Compound	Symmetry	Theory	Formation enthalpy [eV per atom]
La2ZnNiO5	P2/m	r2SCAN+U	-2.7